We ran r2SCAN+rVV10 on a surface Ru atom (bonded to 6 Al and 4 Ru, and to O of the adsorbate; 0.1 Å above the adsorbate-free surface's top heavy atom) beside intact adsorbed H2O2 on RuAl(110) (clean surface) (1.00 nm⁻² coverage) (remark: at best metastable, as a reacted form is lower) and found that its shortest bond length Ru-Al is 2.58 Å, its longest bond length Ru-Al is 2.64 Å, its shortest bond length Ru-Ru is 3.00 Å, its longest bond length Ru-Ru is 3.05 Å and its bond length Ru-O (to the adsorbate) is 2.22 Å.